DFT results

With LAK on r2SCAN geometries, we obtain for cubic BN (F-43m) with Ge on 1.56% of the N sites (1.3×10²¹ cm⁻³) (periodic array of neutral dopants, at the undoped r2SCAN lattice, site symmetry 3m, no spin-orbit coupling) (remark: not checked against measurements; another form is close in energy, and other methods may prefer it) a calculated centroid of the lowest minority-spin in-gap impurity band above the VBM of 1.89 eV, a calculated bottom of the lowest minority-spin dopant-induced band in the gap, with respect to the VBM of 1.72 eV, a calculated top of the lowest minority-spin impurity band in the gap above the valence band edge of 2.13 eV, a filling fraction of the lowest-lying minority-spin impurity band within the gap of 100 %, a Ge weight of the lowest minority-spin impurity band in the band gap of 35 % and a fraction of the lowest minority-spin in-gap impurity band localized on the neighbors of Ge of 29 %.
With LAK on r2SCAN geometries, we obtain for Be-substituted 4H-SiC (P63mc, 2.78% of C atoms replaced, dopant density 1.3×10²¹ cm⁻³) (periodic array of neutral dopants, site beside 4 Si (quasi-cubic), at the undoped r2SCAN lattice, site symmetry 3m, no spin-orbit coupling) (remark: not checked against measurements; another form is close in energy, and other methods may prefer it; the valence band edge is ill-defined) a calculated centroid of the lowest minority-spin in-gap impurity band above the VBM of 0.85 eV, a calculated bottom of the lowest minority-spin dopant-induced band in the gap, with respect to the VBM of 0.72 eV, a calculated top of the lowest minority-spin impurity band in the gap above the valence band edge of 0.99 eV, a filling fraction of the lowest-lying minority-spin impurity band within the gap of 95 %, a Be weight of the lowest minority-spin impurity band in the band gap of 28 % and a fraction of the lowest minority-spin in-gap impurity band localized on the neighbors of Be of 30 %.